Formula, Symmetry, System, Theory, Remark, Result
Al(111) with one top-layer Al atom replaced by Cu, -, -, rev-vdW-DF2, -, perpendicular height of copper measured from the outermost atoms of the clean surface -0.31 angstrom; off-site displacement of Cu 0.31 angstrom; distance from the copper atom to its nearest aluminum neighbor 2.61 angstrom; Bader charge on Cu -0.84 e; maximum displacement of the host atoms 0.08 angstrom
amorphous Si3N4 with 4.3 F and 4.3 NH per nm², -, "reaction N-H* + HfCp(NMe2)3 → N-Hf(C5H5)(NMe2)2* + HNMe2 (HfCp(NMe2)3 = (cyclopentadienyl)tris(dimethylamido)hafnium), 1.16 nm² cell, gas at 10 Pa", transition-state theory on r2SCAN+rVV10, not checked against measurements; its edge-sharing tetrahedra may be unusually reactive; one patch of a glass that a learned potential made; other bonds change too; the slab has a lower form, "E_a for desorption of the gaseous product (Arrhenius, 250 °C) 0.72 eV; log10 of the prefactor of desorption of the gaseous product in s⁻¹ at 250 °C 19.8; 250 °C desorption rate constant of the gaseous product, as log10(k/s⁻¹) 12.8"
the transition state of the gas-phase protolysis SiHCl3 + HCOOH → SiCl3OCHO + H2, -, singlet path, ωB97X-D3(BJ), -, Si···H separation in the bond undergoing cleavage 1.63 angstrom; Mayer bond order for the Si-H bond being cleaved 0.58; H···O separation in the bond undergoing cleavage 1.16 angstrom; Mayer bond order for the H-O bond being cleaved 0.53; interatomic distance R(Si-O) of the incipient bond 1.79 angstrom; Mayer bond order of the incipient Si···O bond 0.83
the reaction Ru(EtCp)* → Ru(cyclo[C(CHCH3)CHCHCHCH])* + H* on Ru(10-11), -, -, harmonic transition-state theory on rev-vdW-DF2, this method missed its lab check on barriers, log10 k_fwd (s⁻¹) at 200 °C 7.8; log10 k_fwd (s⁻¹) at 300 °C 8.7; log10 k_fwd (s⁻¹) at 400 °C 9.3; log10 of the reverse reaction rate per site in s⁻¹ at unit coverages and 300 °C 3.8
layer of oxygen (28.2 atoms/nm²) sandwiched between two (110) surfaces of C11b-type MoSi2, -, "listed from the bottom up, close-packed rows parallel", r2SCAN, an idealized interface; a lower structure may exist, mean net atomic charge of interlayer O (Bader analysis) -1.65 e; smallest distance between an oxygen atom and any silicon atom 1.58 angstrom; smallest distance between an oxygen atom and any molybdenum atom 1.85 angstrom
gas-phase dissociation SiMe3(OCH2CF3) → SiMe2(OCH2CF3) + CH3, -, -, PBE0-D3(BJ)//ωB97X-D3(BJ), not checked against measurements, BDE at 0 K 3.84 eV
zinc-blende ZnSe, F-43m, Sn on Zn's site, r2SCAN with HSE06 band edges, such peaks were too low in GaN, emission peak energy for radiative electron capture in charge state +2 0.77 eV
gaseous Ru(C6H6)(dmbd), -, "dmbd: 2,3-dimethylbutadiene", PBE0-D3(BJ), -, shortest Ru-C bond length (center to ligand) 2.128 angstrom; longest Ru–C coordination distance at the Ru center 2.222 angstrom; intrinsic atomic orbital charge on the central Ru 0.60 e; QTAIM charge on the central Ru 0.64 e
gas-phase abstraction reaction of SiH3N(CH3)2 with CH3 to give SiH3N(CH2)(CH3) and CH4, -, -, PW6B95-D3(BJ)//ωB97X-D3(BJ), the same calculation in ωB97M-V missed its lab check on activation energies, "Δ‡H at 298 K (doublet PES, referenced to separated reactants) 25.1 kJ mol⁻¹"
gaseous Ir(CO)(PF3), -, name: carbonyl(trifluorophosphine)iridium, r2SCAN-D4//ωB97X-D3(BJ), not checked against measurements, IE_v 8.49 eV; adiabatic electron affinity (EA_a) 2.39 eV; negative-ion vertical detachment energy 3.00 eV
"Mo(110), with half a layer of O in threefold hollows (2×1)", -, "surface Mo atom (bonded to 2 O and 10 Mo, and to F of the adsorbate; 1.1 Å below the adsorbate-free surface's top heavy atom) beside intact adsorbed HfF4, coverage 0.89 per nm²", r2SCAN on r2SCAN+rVV10 geometries, -, ground-state Bader charge of Mo 0.58 e; Bader charge of Mo with the core hole (hole charge included) 0.14 e
bare (111) face of copper, -, "reaction C4H10O3P* + H2 → BuPO3H2 + H* at a full inhibitor layer of butylphosphonic acid (bound by BuPO3H2 → PC4H10O3* + ½ H2; 5.4 per nm²), 1.48 nm² cell", optB88-vdW//r2SCAN+rVV10, r2SCAN+rVV10 missed its lab check on layers' densities and losses; includes a rearrangement of the surface; other bonds change too; the saddle may be that of another motion; the top comes before the co-reactant splits, E_a from the adsorbed state 1.02 eV
neutral B atom interacting with a neutral Zn atom in vacuum, -, "lowest electronic state found, relative to the separate atoms", scalar-relativistic LDA, not checked against measurements, interaction potential at an internuclear distance of 0.35 Å 848.9 eV; interaction potential at an internuclear distance of 0.4 Å 612.5 eV; interaction potential at an internuclear distance of 0.45 Å 448.4 eV; interaction potential at an internuclear distance of 0.5 Å 329.1 eV; interaction potential at an internuclear distance of 0.6 Å 178.2 eV; interaction potential at an internuclear distance of 0.7 Å 100.9 eV
4-monolayer-thick MoS2 film stacked AbA/BcB/AbA/BcB from bottom to top, -, "sites lettered from the bottom, anions in capitals, doped by two symmetric gates, carriers at 300 K, atoms held fixed", LDA, not checked against measurements, fraction of the 2DEG in layer 3 from the bottom at sheet density n_s = 1×10¹³ cm⁻² 0.38; fraction of the 2DEG in layer 4 from the bottom at sheet density n_s = 1×10¹³ cm⁻² 0.15; fraction of the 2DEG in layer 1 from the bottom at sheet density n_s = 3×10¹³ cm⁻² 0.24; fraction of the 2DEG in layer 2 from the bottom at sheet density n_s = 3×10¹³ cm⁻² 0.25; fraction of the 2DEG in layer 3 from the bottom at sheet density n_s = 3×10¹³ cm⁻² 0.34; fraction of the 2DEG in layer 4 from the bottom at sheet density n_s = 3×10¹³ cm⁻² 0.17
H3PO4-induced Ti–N bond rupture in the oxidized titanium nitride surface model Ti(OH)3-NHTi(OH)3 under aqueous conditions, -, "3 further explicit waters, etchant at 1 mol/L, a path on which the metal first binds the new group", ωB97M-V/SMD//B3LYP-D4, "this method missed its lab check; the metal has fewer neighbors than in many solids, so may react far more easily than its film; the metal may hold too few waters; ωB97M-V's barriers on metals are below measured ones; forms with a further bridge, which can be much lower, were left out", maximum Gibbs energy rise from the reactants or any minimum to a later transition state at 25 °C 41.8 kJ mol⁻¹; log10 of the pseudo-first-order Eyring rate constant per bond in s⁻¹ at 25 °C and 1 mol/L etchant 5.5
wurtzite AlN with Gd on 4.17% of the cation sites, -, "stress-free, one quasi-random Al46Gd2N48 cell, uniform polarization reversal through the layered hexagonal structure", PBEsol, not checked against measurements, "energy barrier for polarization reversal 197.7 meV per formula unit; ΔE(reversed − initial), same dopant site occupancy 0.0 meV per formula unit"
fragmentation of surface-bound Mo(NH2)(CO)2 into surface-bound Mo(CO)2 and NH2 on the (001) face of beta-Mo2N terminated by molybdenum and nitrogen, -, -, harmonic transition-state theory on r2SCAN+rVV10//rev-vdW-DF2, the same calculation in rev-vdW-DF2 missed its lab check on barriers; the surface itself rearranges, log10 k_fwd (s⁻¹) at 200 °C -3.3; log10 k_fwd (s⁻¹) at 300 °C -0.5; log10 k_fwd (s⁻¹) at 400 °C 1.4; log10 of the reverse reaction rate per site in s⁻¹ at unit coverages and 300 °C 3.1
Ba3Al5, "P6_3/mmc, no. 194", r2SCAN structure, r2SCAN, -, Fermi velocity averaged over the Fermi surface 4.32 ×10⁵ m/s
4H-SiC, "P6_3mc, no. 186", "N–N defect pair (N_C–N_i), 4H polytype, charge 0, on the C site with 4 Si at 1.88 to 1.90 Å, atom: Si with 1 N at 1.69 Å and 3 C at 1.85 to 1.88 Å, 1.7 Å from the defect", HSE06 ΔSCF on r2SCAN geometries, such values missed their lab check; the frozen core may make Si's shifts 10 to 20% too large, Si 2p binding energy shift with respect to the corresponding site in the pristine bulk -0.08 eV; Si 2p BE shift referenced to the mean over Si sites in the pristine host -0.06 eV
aqueous cleavage of the Si-O bond of Si(OSiH3)2F-OSiH3 (a cluster model of SiO2) by water (helped by NH4⁺), -, "3 further explicit waters, etchant at 1 mol/L, associative path", LC-ωPBE-D3(BJ)/SMD//B3LYP-D4, this method missed its lab check, maximum Gibbs energy rise from the reactants or any minimum to a later transition state at 25 °C 63.6 kJ mol⁻¹; log10 of the pseudo-first-order Eyring rate constant per bond in s⁻¹ at 25 °C and 1 mol/L etchant 1.7
amorphous indium gallium zinc oxide with an atomic ratio of In:Ga:Zn = 5:1:6, -, "O atom (neighbours Zn at 1.95 Å (which has 4 O), Zn at 1.97 Å (4 O), In at 2.03 Å (5 O); 2.95 Å from the defect) at an O vacancy holding one H (charge -1; as H on metal; the missing O was bonded to 1 In, 1 Ga and 1 Zn; nearest metals Ga at 1.6 Å, In at 2.2 Å, Zn at 2.9 Å, In at 3.3 Å and In at 3.5 Å)", HSE06 ΔSCF on r2SCAN geometries, "not checked against measurements; a learned potential made the glass; it may ionize in a larger cell; metals trap two of the electrons, and in HSE06 such forms are almost never as stable as charge +1; without the cell's charged background, about 0.2 eV higher per unit of positive charge", ΔBE(O 1s) relative to the O mean in the defect-free film -0.52 eV
gaseous Zr(vinyl)4⁺, -, "doublet, rearranged, cation of: tetravinylzirconium", ωB97X-D3(BJ), -, distance between the closest pair of zirconium and carbon atoms 2.141 angstrom
amorphous form of Ga2O3, -, "O atom (bonded to 3 Ga at 1.85 to 1.90 Å) (the higher in coupling of 2 such), defect-free, quenched sample 1", r2SCAN with semicore states, such values missed their lab check; a learned potential made the glass, ¹⁷O C_Q 5.39 MHz
H interstitial in amorphous Ga-Zn-O (Ga:Zn = 1:2), -, "mean over sites, Fermi level at the conduction band minimum, against ½H2", HSE06 (relaxed in HSE06), "a learned potential made the glass; not checked against measurements; some of its traps are shallow in r2SCAN, and may ionise in a larger cell", formation energy at charge -1 0.35 eV
"indium zinc oxide (amorphous, 1 In per 3 Zn)", -, "Zn atom (bonded to 4 O; 3.41 Å from the defect) at an O vacancy holding two H (charge +2; as one H on metal and a hydroxyl; the missing O was bonded to 1 In and 3 Zn; nearest metals Zn at 1.9 Å, Zn at 1.9 Å, In at 2.4 Å, Zn at 2.5 Å and Zn at 3.0 Å)", LAK on r2SCAN geometries, such values missed their lab check; a learned potential made the glass, electric quadrupole interaction constant C_Q(⁶⁷Zn) -11.8 MHz
electron-induced heterolysis GeF(NH2) → GeF⁺ + NH2⁻ in the gas phase, -, -, CCSD(T)//ωB97X-D3(BJ), not checked against measurements, minimum energy thermochemically required for the reaction at 0 K 10.67 eV
2H-WSe2, "P6_3/mmc, no. 194", "vacancy–H defect pair (Vac_W–H_i), 2H polytype, at the measured lattice, charge -1, C2v symmetry, local vibrational mode: the 2nd highest of 3", RPBE, the ground state's spin is unsure; may depend on the cell's size and k-points, vibrational frequency in the harmonic approximation 1242 cm-1
C, Fd-3m, "interstitial Co, in the growth that favours it most, with chemical potentials relative to the elements of 0 eV for Co", r2SCAN with HSE06 band edges, a lower state may be missing; not checked against measurements, formation energy at the VBM for charge state +1 13.21 eV; formation energy at the VBM for charge state 0 14.92 eV; formation energy at the VBM for charge state -1 17.98 eV; ΔH_f (E_F = E_VBM + E_g/2) 14.92 eV
TaF4 adsorbed on Al-terminated Al3Ta(110), -, -, RPBE//rev-vdW-DF2, the same calculation in rev-vdW-DF2 missed its lab check, "energy of adsorption (negative = exothermic) -1.92 eV; E_form (ref. Ta(s), HF(g), H2(g)) -4.95 eV"
oxygen-deficient brookite TiO2 with 1 O vacancy and 2 Ti-site Er per 8 f.u., -, "lowest arrangement found, stress-free, space group P-1", r2SCAN+rVV10, not checked against measurements; the brookite cell is partly reconstructed; the brookite cell's phonons weren't tested, shortest crystallographic axis length 5.051 angstrom; intermediate unit-cell dimension 5.222 angstrom; lattice constant along the longest crystallographic axis 10.171 angstrom; unit-cell volume per formula unit (V/Z) 33.18 Å³; largest displacement magnitude u_max from ideal positions 1.12 angstrom
gas-phase dissociative electron attachment e⁻ + tBuNHNH2 → tBu⁻ + N2H3, -, parent molecule: tert-butylhydrazine, r2SCAN-D4//ωB97X-D3(BJ), not checked against measurements, minimum energy thermochemically required for the reaction at 0 K 2.53 eV
unimolecular gas-phase decomposition of TaCl5(AsH3) to TaCl5 + AsH3, -, -, ωB97M-V//ωB97X-D3(BJ), not checked against measurements, BDE at 0 K 0.47 eV